At the r2SCAN level, F₄Np [I4₁/amd, #141] shows an energy of formation of -3.86 eV/atom. At the PBEsol level, Ag₂Bi₂CuFr₃ [P1̄, #2] (P1̄ ordering, 33% unlike pairs) shows a bulk modulus of 17 GPa. At the PBEsol level, ScInAl2N4 [P3m1] shows an elastic Debye temperature of 568.9 K. According to PET-OMAD-S (machine-learned potential), Hg₂S₅SnZn₂ [C222₁, #20] (remark: without LO-TO splitting) has a top optical phonon of 311 cm-1. According to r2SCAN, Cu5AgNi2 [I4/mmm] has a density of 9.486 g/cm³, a mean distance to the nearest neighbour of 2.494 Å, a lattice constant a of 3.653 Å, a lattice constant c of 14.24 Å and a mean distance from the Ag site to its 12 nearest neighbours of 2.621 Å. According to PBEsol, Fe₂Ni₅Pd₄Pt [Pm, #6] (+2.25% (001) biaxial strain) has a longest distance from Pd to its first shell of neighbours of 2.800 Å and a strain normal to the (001) plane of -1.925 %. According to SCAN0, PtS₃Se₃Sn₂ [P3m1, #156] (+0.8% (0001) biaxial strain) has a calculated band gap of 1.76 eV. According to PBEsol+SOC, Co4Ga [I4/m] (spins ferromagnetic) has a net moment of 1.04 μB/atom. According to PBEsol, ordered MgSn₀.₅Si₀.₅N₂ [I4̄, #82] (-1.5% (001) biaxial strain) has a lowest optical phonon at the zone centre (negative if imaginary) of 220.8 cm⁻¹, a mean electronic relative permittivity of 5.257, a long-wavelength refractive index (mean over directions) of 2.293 and a birefringence (extraordinary less ordinary index) of 0.090. At the r2SCAN level, BGaMgSSe₂Te [P1, #1] (remark: doubtful) shows a mean electron mass of 0.26 m_e. At the HSE06 level, CdZn4Se4Te [R3m] shows a calculated band gap of 0.68 eV. According to SevenNet-l3i5 (machine-learned potential), Ag₁₂AuIn₃ [P4/mmm, #123] has an elastic constant C44 of 10.43 GPa, a Poisson's ratio (Hill average) of 0.438, a longitudinal speed of sound in a polycrystal of 3.103 km/s, a transverse speed of sound in a polycrystal of 1.030 km/s and an elastic Debye temperature of 131.1 K.